Simulation summary

Mo2 Pt1 S8 W1 in P-6m2 by rVV10 -> mean atomic volume 18.9 Å^3/atom
Cs1 H2 I1 in Pmmn by rVV10 (remark: without LO-TO splitting) -> ω_max(Γ) 4210 1/cm